Calculated properties

We ran r2SCAN + T-matrix on silicon-site arsenic in 4H-carborundum (polytype 4H, cubic (k) Si lattice site, charge state q = +1) (remark: not checked against measurements; the defect's scattering is probably a little low; a charged defect's resonance can depend on the cell's size) and found that its lowest resonant phonon-scattering frequency, sharp or broad, from the scattering phase shifts is 7.2 THz.
When aluminum-site carbon in alpha-aluminum(III) oxide (charge state -1) is calculated with HSE06 (partly with r2SCAN force constants) + T-matrix (remark: not checked against measurements; the defect's scattering is probably a little low; a charged defect's resonance can depend on the cell's size), the lowest resonant phonon-scattering frequency, sharp or broad, from the scattering phase shifts is 6.2 THz.
We ran HSE06 (partly with r2SCAN force constants) + T-matrix on the N vacancy in β-trisilicon tetranitride (N(6h) site, +1 charge state) (remark: not checked against measurements; the defect's scattering is probably a little low; a charged defect's resonance can depend on the cell's size; this method makes the pure crystal's conductivity far too high; a lower structure may have been missed; this charge state may not be the stable one) and found that its lowest resonant phonon-scattering frequency, sharp or broad, from the scattering phase shifts is 3.2 THz.